PBEsol on HSE06 geometries predicts that a lanthanum–zirconium defect pair (La_{Hf}–Zr_{Hf}) in monoclinic hafnium(IV) oxide (charge +2, spin 3/2, about C1 symmetry, nucleus: O with 1 O at 2.10 Å and 4 Hf at 2.20 to 2.45 Å, 8.04 Å from the atom with the most spin) has a Fermi contact hyperfine coupling a_iso of ¹⁷O of -17.6 MHz, an anisotropic ¹⁷O hyperfine coupling constant b (A∥ = a + 2b) of -20.1 MHz, a ¹⁷O quadrupole coupling constant of -5.57 MHz and a Voronoi atomic spin population ρ of 0.384 electrons.
PBEsol on HSE06 geometries predicts that a zinc–zinc defect pair (Zn_{Al}–Zn_{Al}) in α-aluminum(III) oxide (charge -1, spin 1/2, about C1 symmetry, nucleus: O with 2 Al at 1.86 to 1.96 Å and 2 Zn at 1.96 to 2.08 Å, with the most spin) (remark: HSE06, which gave the structure, may spread the hole too far) has a Fermi contact hyperfine coupling a_iso of ¹⁷O of -15.9 MHz, an anisotropic ¹⁷O hyperfine coupling constant b (A∥ = a + 2b) of -50.3 MHz, a ¹⁷O quadrupole coupling constant of -6.83 MHz and a Voronoi atomic spin population ρ of 0.309 electrons.